DFT results

compound	symmetry	functional	result
HfMnGe	P-62m	r²SCAN	incompressibility 125 GPa
MnVSbO6	P21/c	r2SCAN+U	calculated band gap 0.60 eV
Hf2Mn3Ir	P63/mmc	r²SCAN	heat of formation -0.47 eV per atom
Bi2Te4O11	C2/c	r2SCANh	optical dielectric constant 4.79; wavenumber of the lowest optical phonon at the Γ point 27 cm^-1; frequency of the highest optical mode at the Γ point (LO–TO splitting included) 804 cm^-1